Task: estimate the BEEF-vdW on rev-vdW-DF2 geometries result for an ordered monolayer of the phosphonic acid C11H25O4P (R-PO(OH)2 → RPO3H* + ½ H2, R = 11-hydroxyundecyl) on bare Ir(111) (remark: this kind of calculation missed its lab check).
Answer: packing density with the lowest energy per molecule among 3.93, 4.49 and 5.24 3.93 molecules/nm²

Task: estimate the binary-encounter-Bethe (BEB) theory on Hartree-Fock orbitals with an ωB97M-V threshold result for gaseous Te(OH) (name: hydroxotellurium) (remark: this method missed its lab check).
Answer: maximum total EI cross section 6.72 Å²

Q: What does HISS give for an O vacancy in the near-interface region of SiO₂ on strained Si₀.₇₅Ge₀.₂₅(001) (matched to Si) (depth in a-SiO₂ = 0.4 Å, relative to interface 1) (remark: one site in one model; a metastable level in HSE06; the same calculation in HSE06 missed its lab check)?
A: The E(+2/+1) − EV, with EV of Si₀.₇₅Ge₀.₂₅ is 0.07 eV.

Q: What does r2SCAN+rVV10 give for germanium (100) surface, initially bare with p(2×2) buckled dimers, after adsorption of 0.8 × 10¹⁴ HCl molecules/cm² (1.28 nm^2 surface supercell) (remark: this method missed its lab check on level shifts)?
A: The valence band edge of the top half of the slab, referenced to the vacuum level is -5.24 eV and the conduction band edge of the slab's upper half on the absolute (vacuum) scale is -4.77 eV.

Q: What does DD-PBE0 on HSE06 geometries give for the Zn_{Mg} defect in MgO (charge +1, spin 1/2, about D2h symmetry, nucleus: Mg with 6 O at 2.07 to 2.13 Å, 2.13 Å from the atom with the most spin, mean of 4 alike)?
A: The local spin population from Voronoi analysis is -0.004 electrons.

Task: estimate the r2SCAN ΔSCF on r2SCAN+rVV10 geometries result for an N atom (in C6H18AlN3; bonded to 2 C and Al, and to Si of the surface) of reacted Al(NMe2)3 (turned into C6H18AlClN3 (with Cl from the slab, on Si)) on Cl-terminated Si(100)-(2×1) (one Cl per dimer atom) (adsorption density 0.85 nm⁻²) (remark: its lab check passed, but had no case like this; other products may be lower).
Answer: N 1s BE (vs. E_vac of the adsorbate-free surface, one-point calibration to experiment) 404.57 eV

Task: estimate the PBEsol on HSE06 geometries result for F on O's site next to Y on Hf's site in HfO2 (space group Pca21) (charge -1, spin 1/2, on the O site with 3 Hf at a mean 2.10 Å, about C1 symmetry) (remark: this charge is never the stable one; the electron may be partly the host's own).
Answer: total fluorine spin population 0.01 electrons, total hafnium spin population 0.63 electrons, total oxygen spin population 0.36 electrons and total yttrium spin population 0.00 electrons

Task: estimate the DD-PBE0 on HSE06 geometries result for Ge on La's site next to Y on La's site in hexagonal La2O3 (space group P-3m1) (charge 0, spin 1/2, about Cs symmetry, nucleus: La with 7 O at 2.37 to 2.83 Å, 3.87 Å from the atom with the most spin, mean of 2 alike) (remark: this charge is never the stable one).
Answer: local spin population from Voronoi analysis 0.004 electrons

Q: What does ωB97M-V/SMD//B3LYP-D4 with 12 explicit outer waters give for the aqueous equilibrium [ReO3(OH)(H2O)] + C6H8O7 ⇌ [ReO2(C6H6O7)(OH)(H2O)] + H2O (ligand, in any protonation state: citrate) (remark: not checked against measurements, and ωB97M-V/SMD's mean absolute error on binding constants is 2.5 log units; a species may have a lower form)?
A: The log K at 25 °C is 1.4 and the standard reaction free energy ΔG° at 25 °C is -7.9 kJ mol⁻¹.

Task: estimate the r²SCAN result for the recoil ejection of F from the surface of (110) surface of tungsten, initially bare, with 28.3 fluorine atoms added per square nanometer (F knocked outward at 0° to the surface normal, no atom higher, 1 F-W bond to the substrate, 0.85 nm² supercell at 0 K).
Answer: r(F–W) of the bond to the substrate prior to the kick 1.84 Å, Bader charge on the kicked F atom before the kick -0.51 e and average QTAIM charge of the W atoms directly bonded to it before the impulse 3.03 e

Q: What does LAK on r2SCAN geometries give for an O atom (bonded to 4 In; 2.93 Å from the defect) at an O vacancy holding two H (charge 0; as two H on metals; the missing O was bonded to 3 In; nearest metals In at 2.0 Å, In at 2.3 Å, In at 2.5 Å, Zn at 2.9 Å and In at 3.4 Å) in amorphous ternary oxide containing indium and zinc in a mole ratio of 5 to 1 (remark: such values missed their lab check; a learned potential made the glass; the sign means little, as η is near 1)?
A: The electric quadrupole coupling constant C_Q of the O-17 nucleus is 1.44 MHz.

Q: What does HSE06 on r2SCAN geometries give for a Ga atom (bonded to 4 O; to 5 O without the defect; 3.47 Å from the defect) at two interstitial H from a split H2 (charge 0; as one H on metal and a hydroxyl; the metals nearest to either H are Ga at 1.6 Å, Ga at 2.4 Å, Ga at 2.5 Å, Zn at 2.8 Å and Ga at 3.0 Å) in amorphous ternary oxide containing gallium and zinc in a mole ratio of 5 to 1 (remark: such values missed their lab check; a learned potential made the glass)?
A: The ⁷¹Ga QCC (C_Q) is 17.1 MHz.

Task: estimate the r2SCAN+rVV10 result for the etch step (*N)3Si(NH2) + HF(g) + HF(g) → (*N)3SiF + HF(g) + NH3(g) (HF replacing NH2, with a second HF as the proton's relay) on β-Si₃N₄(101̄0) with 4.5 × 10¹⁴ NH₂/cm² and 4.5 × 10¹⁴ NH/cm² (supercell cross-section 1.32 nm²) (remark: the saddle covers only a later part of the step; the saddle covers only part of the step).
Answer: barrier ZPE correction (referenced to the adsorbed initial state) 0.04 eV and vibrational zero-point correction to the saddle-point energy relative to the infinitely separated reactants 0.21 eV

Task: estimate the r2SCAN+rVV10 on rev-vdW-DF2 geometries result for an ordered monolayer of the phosphonic acid C12H27O3P (R-PO(OH)2 → RPO3H* + H*, R = dodecyl, H* on a surface anion) on unfunctionalized RuO₂(110) (Γ = 3.4 molecules nm⁻², 2/cell) (remark: not checked against measurements; r2SCAN+rVV10's magnetism here may be an artefact).
Answer: work function Φ of the uncoated substrate 5.61 eV

Q: What does r2SCAN+rVV10 give for the HfSSe/SnS₂ heterobilayer (HfSSe on top, S-Hf-Se from the bottom) with the top layer slid 5/6 of the long cell diagonal from AbC CbA stacking (upper-case anion and lower-case cation sites, lettered from below, strained to a common lattice, AbC AcB located at 1/3) (remark: not checked against measurements)?
A: The energy referenced to the AbC AcB stacking order is 36.15 meV per unit cell, the distance from the top atomic plane of the lower layer to the bottom atomic plane of the upper layer is 3.409 Å and the electrostatic potential offset between vacuum plateaus (top minus bottom) is -80.7 mV.

Task: estimate the DD-PBE0 on HSE06 geometries result for the Be_{Ga}–Mg_{Ga} complex in monoclinic Ga₂O₃ (charge -1, spin 1/2, on the Ga site with 4 O at a mean 1.84 Å and the Ga site with 6 O at a mean 2.00 Å, about C1 symmetry, nucleus: Mg with 6 O at 2.00 to 2.17 Å, part of the defect, 2.17 Å from the atom with the most spin).
Answer: e²qQ/h for ²⁵Mg -5.85 MHz and local spin population from Voronoi analysis -0.004 electrons